| Crystal | Space group | Case | Functional | Remark | Result |
|---|---|---|---|---|---|
| titanium aluminum carbide (Ti2AlC) | P63/mmc | interstitial H diffusion, no tunneling, in the fastest direction, within the (001) plane, under 1 bar of H2, as if the solution stayed dilute and no compound formed | PBEsol + harmonic transition-state theory on rescaled r2SCAN geometries and vibrations | not checked against measurements; beyond the dilute limit, so only a formal value | log10 permeability in atoms/(m·s) at 100 °C 19.6; log10 permeability in atoms/(m·s) at 400 °C 19.3; log10 permeability in atoms/(m·s) at 800 °C 19.2 |
| Ta2N | P-31m | F migration by the interstitial mechanism, in the fastest direction, within the (001) plane, under 1 bar of F2, as if the solution stayed dilute and no compound formed | r2SCAN+rVV10 + harmonic transition-state theory on rescaled r2SCAN geometries and vibrations | not checked against measurements; reaching this path from the most stable site may cost more | log10 permeability in atoms/(m·s) at 800 °C 15.4 |
| Ni3Si (trinickel silicide) | Pm-3m | interstitial O diffusion, under 1 bar of O2, as if the solution stayed dilute and no compound formed | PBEsol + harmonic transition-state theory on rescaled r2SCAN geometries and vibrations | not checked against measurements | log10 permeability in atoms/(m·s) at 100 °C -5.9; log10 permeability in atoms/(m·s) at 400 °C 4.7; log10 permeability in atoms/(m·s) at 800 °C 9.8 |
| NiAl (nickel monoaluminide) | Pm-3m | interstitial P diffusion, under 1 bar of P2, as if the solution stayed dilute and no compound formed | RPBE + harmonic transition-state theory on rescaled r2SCAN geometries and vibrations | not checked against measurements | log10 permeability in atoms/(m·s) at 100 °C -26.6; log10 permeability in atoms/(m·s) at 400 °C -6.8; log10 permeability in atoms/(m·s) at 800 °C 2.3 |
| intermetallic IrAl | Pm-3m | interstitial N diffusion, under 1 bar each of NH3 and H2, as if the solution stayed dilute and no compound formed | r2SCAN+rVV10 + harmonic transition-state theory on rescaled r2SCAN geometries and vibrations | not checked against measurements; the real crystal is probably full of vacancies, unlike this ideal one | log10 permeability in atoms/(m·s) at 100 °C -36.6; log10 permeability in atoms/(m·s) at 400 °C -9.5; log10 permeability in atoms/(m·s) at 800 °C 3.3 |
| TiSi2 | Fddd | F migration by the interstitial mechanism, with a the shortest axis and c the longest, in the fastest direction, along [100], under 1 bar each of HF and H2, as if the solution stayed dilute and no compound formed | r2SCAN + harmonic transition-state theory | not checked against measurements | log10 permeability in atoms/(m·s) at 100 °C -22.0; log10 permeability in atoms/(m·s) at 400 °C -4.4; log10 permeability in atoms/(m·s) at 800 °C 3.9 |
| CuAl2 (copper dialuminide) | I4/mcm | interstitial Cl diffusion, in the fastest direction, along [001], under 1 bar each of HCl and H2, as if the solution stayed dilute and no compound formed | PBEsol + harmonic transition-state theory on rescaled r2SCAN geometries and vibrations | not checked against measurements | log10 permeability in atoms/(m·s) at 100 °C -22.5; log10 permeability in atoms/(m·s) at 400 °C -4.8; log10 permeability in atoms/(m·s) at 800 °C 3.5 |
| Cu | Fm-3m | S migration by the interstitial mechanism, under 1 bar each of H2S and H2, as if the solution stayed dilute and no compound formed | RPBE + harmonic transition-state theory on rescaled r2SCAN geometries and vibrations | not checked against measurements; the small cell strains the saddle, raising its energy | log10 permeability in atoms/(m·s) at 100 °C -24.3; log10 permeability in atoms/(m·s) at 400 °C -4.4; log10 permeability in atoms/(m·s) at 800 °C 5.0 |